[r2SCAN, of the electrons alone, at long wavelengths] monoclinic Sm5TaMoO12 in C2: birefringence = 0.191, refractive index = 2.113
[HSEsol, of the electrons alone, at long wavelengths] cubic RuSi (ruthenium monosilicide) in F-43m: birefringence = 0.000, refractive index = 6.356
[HSEsol, of the electrons alone, at long wavelengths] trigonal Lu2MgAu2Se5 in P3m1: birefringence = 0.272, refractive index = 2.349
[r2SCAN, of the electrons alone, at long wavelengths] Li2LaAlSe4 in I-42m: birefringence = 0.008, refractive index = 2.483
[r2SCAN, of the electrons alone, at long wavelengths] GaAlTiO5 in Amm2: birefringence = 0.092, refractive index = 2.029
[HSE06, on the structure from r2SCAN+U, of the electrons alone, at long wavelengths] cubic BaSrMn2O6 in Fm-3m: birefringence = 0.000, refractive index = 2.817
[r2SCANh, of the electrons alone, at long wavelengths] tetragonal β-bismuth(III) oxide: birefringence = 0.020, refractive index = 2.315; vs experimental value: Bi2O3 (P21/c): refractive index 2.45 (at 589 nm)
[r2SCANh, of the electrons alone, at long wavelengths] monoclinic Au2GaAlS4 in P2/m: birefringence = 0.327, refractive index = 2.675
[HSE06, on the structure from r2SCAN+U, of the electrons alone, at long wavelengths] monoclinic LaGdCuTiO6 in P21/m: birefringence = 0.080, refractive index = 2.207
[PBE0, of the electrons alone, at long wavelengths] rhombohedral RbSc2TaO6 in R-3: birefringence = 0.332, refractive index = 1.723
[HSE06+D3, of the electrons alone, at long wavelengths] rhombohedral PdS2 (palladium disulfide) in R-3m: birefringence = 1.385, refractive index = 3.854
[r2SCAN, of the electrons alone, at long wavelengths] α-aluminum oxide in R-3c: birefringence = 0.009, refractive index = 1.749; vs experimental value: size of the birefringence 0.008 (corundum, single crystal, visible), refractive index 1.76 (corundum, average value)